Simulation summary

With optB88-vdW, we obtain for AlB2N3 (space group Cmc21, no. 36) (at 12 GPa) an electron effective mass of 0.90 m_e. Calculations on ordered W0.25Mo0.75S2 (space group Pmm2, no. 25) (+2% biaxial strain in the (010) plane) with rev-vdW-DF2 yield an electron effective mass of 0.63 m_e.